Computed values

Formula & Symmetry & Theory & Remark & net magnetization [μB per atom] \\
\hline
Fe2YSrO5 & P4/mmm & DFT (PBEsol) & - & 0.7 \\
Ru3Fe & I4/mmm & TM & not the ground state & 0.4 \\